First-principles data

compound  symmetry  system  functional  remark  result
H-covered Ge(100)-(2×1) at 1 ML (one H per dimer atom)  -  reaction Ge-H* + MgCp2 → Ge-Mg(C5H5)* + CpH (ligand exchange on a hydrogen-ended surface), 1.28 nm² cell  rev-vdW-DF2//r2SCAN+rVV10  not checked against measurements  activation barrier (from the adsorbed state) 0.93 eV; transition-state energy (relative to the separated reactants) 0.51 eV; reverse barrier (from the adsorbed products) 0.68 eV; overall barrier (largest rise from any state to a later one, desorption included) 0.93 eV
pristine GaP(110)  -  reaction Zn (adatom) + Ga (top layer) → Zn (top layer) + Ga (adatom) (incorporation of an adatom), 1.25 nm² cell  r2SCAN+rVV10  -  mean length of the Zn atom's bonds to the host (as an adatom) 2.46 Å; mean length of the Zn atom's bonds to the host (in the top layer) 2.35 Å
oxygen vacancy (V_O) in the vicinity of the β-Ga<sub>2</sub>O<sub>3</sub>(-201)/amorphous Al<sub>2</sub>O<sub>3</sub> interface  -  5.0 Å into the amorphous Al2O3 from interface 1, total charge +2, reaction: H in the O vacancy + H on a nearby anion → the vacancy + H2  r2SCAN + transition-state theory with a kT/h prefactor  one path at one site in one model; not checked against measurements  log10 of the zero-point-corrected forward rate per second (at 125 °C) 10.4; log10 of the zero-point-corrected forward rate per second (at 400 °C) 11.6; log10 of the zero-point-corrected reverse rate per second (at 125 °C) -4.5; log10 of the zero-point-corrected reverse rate per second (at 400 °C) 2.8
Ta5N6  P63/mcm  Ge on N's site  RPBE on r2SCAN geometries  not checked against measurements  solution energy (against bulk Ge and N2) 4.57 eV